Compound & Space group & Case & Theory & Remark & Result \\
\hline
HfPt$_2$Si$_2$(100) surface & I4/mmm & thickness t = 5.9 Å & vdW-DF-C09 & - & density of states within about 0.2 eV of the Fermi level 0.644 states/eV per atom \\
La$_4$Sc & - & thin (110)-oriented layer, t$_{film}$ ≈ 8 Å, surface ∥ parent {100}_cubic, outermost La → Lu & r²SCAN & - & density of states within about 0.2 eV of the Fermi level 2.097 states/eV per atom \\
IrSn4 & Ccce & (010) surface, 17.2 Å film & r²SCAN & doubtful & density of states within about 0.2 eV of the Fermi level 0.312 states/eV per atom \\
TaAu(110) surface & P4/mmm & thickness t = 12.2 Å & r²SCAN & - & density of states within about 0.2 eV of the Fermi level 0.764 states/eV per atom \\
IrRh$_3$ & - & thin (111)-oriented layer, ≈11 Å thick, Ir → Co substitution at the outermost Ir sites & r²SCAN & - & density of states within about 0.2 eV of the Fermi level 1.222 states/eV per atom; spin polarisation near the Fermi level -3.85 %; largest spin moment on one atom 2.274 μB \\
Cr3C2 & R-3c & - & LDA & - & density of states within about 0.2 eV of the Fermi level 1.123 states/eV per atom \\
Mg$_4$Bi$_2$N & I4/mmm & - & LDA & - & density of states within about 0.2 eV of the Fermi level 0.350 states/eV per atom \\
Sn3GeSi2 & Cm & - & PBEsol & - & density of states within about 0.2 eV of the Fermi level 0.067 states/eV per atom; shear modulus (Hill average) 34.51 GPa; Young's modulus (Hill average) 86.27 GPa; Poisson's ratio (Hill average) 0.250; Vickers hardness (empirical estimate) 5.211 GPa; longitudinal speed of sound in a polycrystal 4.584 km/s \\
Nb$_2$WTiO$_8$(100) surface & Cmmm & thickness t = 10.2 Å & HSE06 & - & density of states within about 0.2 eV of the Fermi level 0.237 states/eV per atom \\
FeCo4Ga5 & P4/mmm & (101) surface, 11.1 Å film & PBEsol & - & density of states within about 0.2 eV of the Fermi level 0.728 states/eV per atom; spin polarisation near the Fermi level -21.65 %; largest spin moment on one atom 2.109 μB \\
MgHfSb & P4/nmm & - & r²SCAN & - & density of states within about 0.2 eV of the Fermi level 0.284 states/eV per atom \\
MoRu$_2$Ni$_2$ & I4mm & - & v2-sregTM & - & density of states within about 0.2 eV of the Fermi level 1.183 states/eV per atom \\
Hf$_8$Al & I4/mmm & - & OFR2 & - & density of states within about 0.2 eV of the Fermi level 0.951 states/eV per atom \\
SrMg$_2$Ag$_2$Sn$_2$(10$\bar{1}$0) surface & R$\bar{3}$m & thickness t = 4.1 Å & HSE06 & doubtful & density of states within about 0.2 eV of the Fermi level 0.290 states/eV per atom \\
La2In & Pnma & (010) surface, 11.1 Å film & PBEsol & - & density of states within about 0.2 eV of the Fermi level 1.456 states/eV per atom \\
L12 Pt$_3$In(311) surface & Pm$\bar{3}$m & thickness t = 4.8 Å & SG4 & - & density of states within about 0.2 eV of the Fermi level 1.055 states/eV per atom \\